First-principles data

compound; case; theory; remark; segregation energy at the most stable site, relative to the most stable site in bulk Ir (negative = bound) [eV]
Al at the Σ3(112)[1-10] symmetric tilt GB in fcc Ir; 1.38 solute atoms per nm²; GGA-PBEsol; the same calculation in r2SCAN missed its lab check; -0.10